Q: What does r2SCAN meta-GGA give for a P dopant on a Si site (site 5 of 7) in rhombohedral GeSi15 in #146 (1 in 30)?
A: The DOS within ~0.4 eV of E_F is 0.181 states/eV per atom.